{"compound": "MgO", "space_group": "Fm-3m", "system": "As on Mg's site, charge +3, no free-carrier scattering", "method": "PBEsol (partly with r2SCAN force constants) + T-matrix and Boltzmann transport", "remark": "the same calculation in r2SCAN missed its lab check on dopants that give free carriers; the defect's scattering is probably a little low", "defect concentration giving ΔκL/κL,0 = −10% at 300 K [cm^-3]": 2.5e+19, "defect concentration giving ΔκL/κL,0 = −50% at 300 K [cm^-3]": 3.7e+20}
{"compound": "D022 Al3V", "space_group": "I4/mmm", "system": "D022 structure", "method": "DFT (PBEsol)", "remark": "not checked against measurements", "total Fermi surface area, summed over both spins [Å⁻²]": 4.44, "average Fermi velocity [×10⁵ m/s]": 2.57, "density of states at the Fermi level [states/(eV atom)]": 0.248}
{"compound": "alpha-aluminum(III) oxide", "space_group": "R-3c, no. 167", "system": "arsenic-on-oxygen substitution, defect charge -1, concentration 1e20 cm⁻³, carrier-phonon scattering not included", "method": "PBEsol (partly with r2SCAN force constants) + T-matrix and Boltzmann transport", "remark": "the same calculation in r2SCAN missed its lab check on dopants that give free carriers; the defect's scattering is probably a little low", "average phonon-defect scattering rate at 2 THz [ns⁻¹]": 3.8, "average phonon-defect scattering rate at 3 THz [ns⁻¹]": 140, "average phonon-defect scattering rate at 4 THz [ns⁻¹]": 110, "average phonon-defect scattering rate at 6 THz [ns⁻¹]": 310, "average phonon-defect scattering rate at 8 THz [ns⁻¹]": 210, "average phonon-defect scattering rate at 12 THz [ns⁻¹]": 250}
{"compound": "random zinc-blende Zn0.667Be0.333Se alloy", "method": "r2SCAN meta-GGA", "average net Bader charge of Be [e]": 1.64, "average net Bader charge of Zn [e]": 0.83, "average net Bader charge of Se [e]": -1.10}
{"compound": "hexafluoroacetylacetone (enol) adsorbed on Si0.5Ge0.5(100)-(2×1), with one Cl on each dimer atom", "system": "molecularly adsorbed at 0.82 per nm²", "method": "r2SCAN+rVV10", "remark": "one random arrangement of the alloy", "E_def(surface) [eV]": 0.00, "E(adsorbate in adsorbed geometry) − E(relaxed free adsorbate) [eV]": 0.00, "ΔE_int of the deformed adsorbate and slab [eV]": -0.42, "non-local van der Waals contribution to the adsorption energy [eV]": -0.31}
{"compound": "BN(C(CH3)(NCH3))(CH3)_ad → Me-amd_ad + B_ad at the nickel (111) surface", "system": "Me-amd: N,N'-dimethylacetamidinate", "method": "harmonic transition-state theory on optB88-vdW//rev-vdW-DF2", "remark": "the same calculation in rev-vdW-DF2 missed its lab check on barriers", "log10 of the forward rate constant in s⁻¹ at 200 °C": -5.6, "log10 of the forward rate constant in s⁻¹ at 300 °C": -2.4, "log10 of the forward rate constant in s⁻¹ at 400 °C": -0.1, "log₁₀(k_−1/s⁻¹), reverse step, per site with θ = 1 for each reacting adsorbate, T = 300 °C": 9.1}
{"compound": "cyclo[CH2CH2CH2CH2CH2] adsorbed on Si-terminated ZrSi2(021) (axes c < a < b)", "method": "optB88-vdW//rev-vdW-DF2", "remark": "the same calculation in rev-vdW-DF2 missed its lab check on binding energies", "Gibbs adsorption energy within the harmonic approximation at 200 °C and 10 Pa [eV]": 0.66, "Gibbs adsorption energy within the harmonic approximation at 300 °C and 10 Pa [eV]": 0.89, "Gibbs adsorption energy within the harmonic approximation at 400 °C and 10 Pa [eV]": 1.12}
{"compound": "InGaZnO4 quenched into the amorphous state at 3 K ps⁻¹", "system": "In atom (bonded to 6 O; to 5 O without the defect; 3.53 Å from the defect) at an O vacancy holding one H (charge +1; as H on metal; the missing O was bonded to 2 In, 1 Ga and 1 Zn; nearest metals In at 2.1 Å, Zn at 2.2 Å, Ga at 2.2 Å, In at 2.8 Å and Ga at 3.3 Å)", "method": "HSE06 on r2SCAN geometries", "remark": "such values missed their lab check, which had only other elements; a learned potential made the glass; includes a lasting rearrangement of the glass", "¹¹⁵In nuclear quadrupole coupling constant (C_Q) [MHz]": 372}
{"compound": "gas-phase ion-pair dissociation e⁻ + SiHClI → SiHCl⁺ + I⁻ + e⁻", "method": "CCSD(T)//ωB97X-D3(BJ)", "remark": "not checked against measurements", "0 K thermochemical threshold energy [eV]": 8.04}
{"compound": "SiC (carborundum)", "space_group": "P6_3mc, no. 186", "system": "(4,2) single Shockley-type stacking fault on (0001), 6H polytype, Zhdanov notation read towards the Si face, 2% biaxial tensile strain in the plane", "method": "r2SCAN meta-GGA", "remark": "not checked against measurements", "fault energy per unit area [mJ/m²]": 2.1}
{"compound": "gaseous MoO3⁻", "system": "doublet, anion of: molybdenum trioxide", "method": "ωB97X-D3(BJ)", "harmonic vibrational wavenumber (mode 1 of 6, in increasing order) [cm^-1]": 142, "harmonic vibrational wavenumber (mode 2 of 6, in increasing order) [cm^-1]": 317, "harmonic vibrational wavenumber (mode 3 of 6, in increasing order) [cm^-1]": 321, "harmonic vibrational wavenumber (mode 4 of 6, in increasing order) [cm^-1]": 942, "harmonic vibrational wavenumber (mode 5 of 6, in increasing order) [cm^-1]": 942, "harmonic vibrational wavenumber (mode 6 of 6, in increasing order) [cm^-1]": 974}
{"compound": "HO2⁻-mediated Ge–Ge bond oxidation of the Ge model cluster GeH2(GeH3)–GeH3 in water", "system": "oxidation in a single elementary step, 1 molar etchant, 3 more waters included explicitly", "method": "ωB97M-V/C-PCM//B3LYP-D4", "remark": "this method missed its lab check; the change with temperature is unreliable; probably too high, as this functional overestimates saddles with a long O-O bond; ωB97M-V's barriers for Ge and SiGe are far above those from measured etch rates", "decadic logarithm of the Eyring–Polanyi rate per bond in s⁻¹ at 80 °C with etchant at 1 mol dm⁻³": -5.3}
{"compound": "ScNiGa2", "space_group": "Cmcm", "system": "r2SCAN structure, axes a < c < b", "method": "r2SCAN + SOC", "ρ₀λ product along a (constant mean free path approximation) [×10⁻¹⁶ Ω m²]": 11.3, "b-axis ρ₀λ figure of merit in the constant-mean-free-path approximation [×10⁻¹⁶ Ω m²]": 18.4, "ρλ along the c axis at constant λ [×10⁻¹⁶ Ω m²]": 20.2, "ρ0λ from the directionally averaged conductivity in the constant-mean-free-path approximation [×10⁻¹⁶ Ω m²]": 15.6}
{"compound": "amorphous HfO2 with 6.7 OH/nm²", "system": "reaction O-[C4H12NSi]* + HfCp(OMe)3 → O-Hf(C5H5)(OMe)2* + [C4H12NSi]OMe (HfCp(OMe)3 = (cyclopentadienyl)trimethoxohafnium) at a full inhibitor layer of bis(dimethylamino)dimethylsilane (bound by SiMe2(NMe2)2 + H* → SiC4H12N* + C2H7N; 1.7 per nm²), less one molecule per cell,, 1.19 nm² slab cell, gas phase at 10 Pa", "method": "transition-state theory on optB88-vdW//r2SCAN+rVV10", "remark": "not checked against measurements; one patch of a glass that a learned potential made; with estimated vibrations", "log10 of the forward rate constant from the adsorbed state (s⁻¹) at 250 °C": -4.8}
{"compound": "metal-ferroelectric-metal stack of (001)-oriented P4mm PbTiO3 and Pt(001) electrodes at zero bias", "system": "ferroelectric thickness 17 cation layers, TiO2 terminal planes, -3% strain along both in-plane axes, fcc platinum contacts strained to match the film, ideally abrupt interfaces, one domain", "method": "PBEsol on r2SCAN+rVV10 geometries", "remark": "the same calculation in HSE06 missed its lab check", "electron barrier height for polarization directed away from the interface [eV]": 1.13, "electron Schottky barrier height with polarization pointing toward the interface [eV]": 1.36, "p-type SBH (polarization away from the interface) [eV]": 0.63, "φBp at the interface where P points from the film into the electrode [eV]": 0.40}
{"compound": "gaseous SnMe(NMe2)3", "system": "name: tris(dimethylamido)(methyl)tin", "method": "ωB97X-D3(BJ)", "zero point energy (ZPE) [eV]": 7.695}
{"compound": "substitutional Al at the Co site 0.1 Å below the Co/Si-terminated CoSi(100) surface", "method": "rev-vdW-DF2", "remark": "this method missed its lab check on pure metals", "segregation energy E_seg with respect to the same type of site at a depth of 4.3 Å (negative if this site is favoured) [eV]": -1.33}
{"compound": "Y3Ni6Al2", "space_group": "Im-3m", "system": "r2SCAN structure", "method": "LAK + Boltzmann transport with a constant mean free path", "remark": "the same calculation in r2SCAN missed its lab check; the mean Hall coefficient's sign depends on the scattering that is assumed", "initial slope dρ_H/dB of the ordinary Hall resistivity at 295 K (negative if electron-like) [×10⁻¹⁰ m³/C]": 7.17}
{"compound": "gaseous InMe2(iPr)", "system": "name: isopropyldimethylindium", "method": "ωB97M-V without VV10//ωB97X-D3(BJ)", "remark": "not checked against measurements", "isotropic static electronic polarizability [Å3]": 15.3}
{"compound": "reaction RuO(OH)2(g) → Ru(OH)2(g) + O(g)", "method": "PBE0-D3(BJ)//ωB97X-D3(BJ)", "remark": "not checked against measurements; a ground state's spin is unsure", "0 K bond dissociation energy [eV]": 4.58}
{"compound": "InGaZnO4 (space group R3m) with 6.25% Sn substitution on the In sublattice (7.7×10²⁰ cm⁻³)", "system": "crystalline, Ga and Zn in distinct layers, ordered neutral dopants, lattice constants fixed at pristine r2SCAN values, SOC neglected", "method": "r2SCAN meta-GGA", "remark": "the same calculation in HSE06 missed its lab check", "Fermi level with the valence band maximum set to zero [eV]": 2.656, "blue shift of the absorption edge [eV]": 0.916, "electron optical effective mass [m_e]": 0.396, "ħω_p [eV]": 1.63}
{"compound": "m-phase HfO2 (P21/c) with a silicon content of 6.25% of all cations", "system": "in-plane cell vectors of the polar phase's (001) plane scaled by -3% biaxial strain, own orientation of lowest energy, one special quasi-random Hf30Si2O64 cell", "method": "HSE06 on r2SCAN+rVV10 geometries", "remark": "not checked against measurements", "offset of the highest occupied level from that of the polar Pca2_1 film, aligned at the anions [eV]": 0.14, "ΔEC relative to the polar Pca21 film (aligned at the anions) [eV]": -0.34}
{"compound": "Ga2O3 in the amorphous state", "system": "Ga atom (with a share of the trapped electrons; neighbours O at 1.89, 1.89 and 1.92 Å; nearest metal Ga at 2.44 Å; 2.37 Å from the defect) at interstitial H (charge -1; as a hydroxyl; nearest metals Ga at 2.4 Å, Ga at 2.5 Å, Ga at 2.5 Å, Ga at 2.6 Å and Ga at 2.7 Å)", "method": "r2SCAN ΔSCF", "remark": "not checked against measurements; a learned potential made the glass; metals trap two of the electrons, and in HSE06 such forms are almost never as stable as charge +1; includes a lasting rearrangement of the glass; without the cell's charged background, about 0.2 eV higher per unit of positive charge", "Ga 2p core-level shift (CLS) from the mean Ga binding energy in the pristine film [eV]": -0.33}
{"compound": "SiH3(ads) → SiH2(ads) + H(ads) on Si-terminated PtSi(011) (axes b < a < c)", "method": "rev-vdW-DF2", "remark": "not checked against measurements", "ΔEr (each adsorbed species calculated separately) [eV]": -0.28}
{"compound": "amorphous In-Ga-Zn-O (In:Ga:Zn = 1:3:6)", "system": "Zn atom (neighbours O at 1.91, 1.93, 1.94 and 2.03 Å; H at 1.76 Å; nearest metal Zn at 2.98 Å; 1.76 Å from the defect) at interstitial H (charge 0; as H on metal; nearest metals Zn at 1.8 Å, Zn at 1.8 Å, Zn at 2.1 Å, Zn at 2.4 Å and Ga at 3.0 Å)", "method": "r2SCAN meta-GGA", "remark": "a learned potential made the glass; the structure isn't a minimum in HSE06; the isotropic part lacks core polarization; this form is never the stable one in HSE06", "A_iso(⁶⁷Zn) [MHz]": -43.2, "smallest-magnitude principal value of the ⁶⁷Zn hyperfine tensor [MHz]": -22.5, "principal ⁶⁷Zn HFCC (middle in magnitude) [MHz]": -51.5, "⁶⁷Zn hyperfine coupling Azz (largest-magnitude principal value) [MHz]": -55.6}
{"compound": "the gas-phase dissociation BF3 → BF2 + F", "method": "B2GP-PLYP-D3(BJ)//ωB97X-D3(BJ)", "remark": "not checked against measurements", "0 K bond dissociation energy [eV]": 7.24}
{"compound": "O2 on Se's site in free-standing monolayer 1T-HfSe2", "method": "dielectric-dependent range-separated hybrid r2SCAN", "remark": "depends on the cell's size; the same atoms are lower as another defect; one charge is never the lowest in HSE06 (negative U); such values missed their lab check", "(0/-1) acceptor level above the valence band [eV]": 1.29, "(0/-1) acceptor level below the conduction band [eV]": 0.76, "charge-state transition energy E(0/-1) on the absolute vacuum scale [eV]": -5.20}
{"compound": "ZrO2 with the monoclinic P21/c structure and dual cation substitution by Sc (12.5%) and Nb (12.5%)", "system": "zero pressure, one Zr24Sc4Nb4O64 SQS", "method": "HSE06 hybrid DFT", "tr(ε^S)/3 (static, relative)": 20.5, "minimum principal static dielectric constant (clamped, constant strain)": 16.8, "intermediate principal component of the static permittivity tensor (clamped)": 21.4, "largest eigenvalue of the static dielectric tensor at fixed strain": 23.4}
{"compound": "Al adatom on Al-terminated D513 Ni2Al3(10-10)", "system": "ideal surface with the energetically preferred termination", "method": "RPBE", "remark": "not checked against measurements", "effective formation energy (stoichiometric bulk reference, 300 °C) [eV]": 0.02}
{"compound": "methylated amorphous SiO2 (a model of SiOCH), with 2.8 Si-CH3 and 1.4 OH per nm², carrying the product of O-H* + Ru(EtCp)(dmpd) → O-Ru(EtCp)* + Hdmpd", "system": "reaction Ru(EtCp)* + H2 → RuH(EtCp)* + H* (with that H on an atom that held the fragment), 1.45 nm² cell, gas at 10 Pa", "method": "transition-state theory on ωB97M-V//r2SCAN+rVV10", "remark": "not checked against measurements; one patch of a glass that a learned potential made; the precursor's own reaction is doubtful; the product can fall back, so it assumes a further step that takes 1 s; the slab may have a lower form", "log10 of the site-normalised net rate (s⁻¹) at 150 °C, parallel reactions not considered": -15.3, "log10 of the site-normalised net rate (s⁻¹) at 250 °C, parallel reactions not considered": -14.3, "log10 of the site-normalised net rate (s⁻¹) at 350 °C, parallel reactions not considered": -13.7, "log10 of the site-normalised net rate (s⁻¹) at 450 °C, parallel reactions not considered": -13.2}
{"compound": "TS of the protolysis SiH3N(CH3)2(g) + HI(g) → SiH2IN(CH3)2(g) + H2(g)", "system": "on the singlet potential energy surface", "method": "ωB97X-D3(BJ)", "H···H distance (forming bond) [Å]": 0.86, "forming-bond H-H bond order (Mayer)": 0.54}
{"compound": "h-BN", "space_group": "P63/mmc", "system": "vacancy of B next to interstitial H, at the measured lattice, charge -1, spin 1/2, about C2v symmetry, nucleus: H with 1 N at 1.02 Å, part of the defect, 1.87 Å from the atom with the most spin", "method": "HSE06 hybrid DFT", "weakest principal component of the ¹H hyperfine interaction [MHz]": 5.87, "intermediate-magnitude principal value of the ¹H hyperfine tensor [MHz]": 11.4, "¹H principal hyperfine coupling constant (largest in magnitude) [MHz]": -14.9}